DFT results

When one impact of a neutral 50 eV Ar atom on bare Si(100), with buckled dimers (p(2×2)) (incident along the normal, aimed at a point 0.1 Å from the highest Si atom, on a line that passes 0.10 Å from Si at the top and 1.82 Å from Si 1.4 Å below the top, slab at 0 K) is calculated with r2SCAN molecular dynamics (remark: one trajectory, not a mean), the maximum Ar penetration depth (measured from the highest target atom, negative above it) is 0.54 Å, the closest-approach distance r$_{min}$ of the projectile to any silicon atom is 1.35 Å and the highest recoil energy among the slab's silicon atoms is 42.29 eV.